Within r²SCAN ΔSCF on r²SCAN+rVV10 geometries, a surface Al atom (bonded to 3 O and H; 0.3 Å above the adsorbate-free surface's top heavy atom) beside intact adsorbed SiHMe3 on bare α-Al₂O₃ (0001) substrate (coverage 0.73 per nm²) (remark: its lab check passed, but had no case like this; its calibration, in a metal, may not carry over; at best metastable, as a reacted form is lower) is found to have a core-level Al 2p3/2 binding energy (from the vacuum level of the adsorbate-free surface, calibrated to one measured line) of 78.55 eV.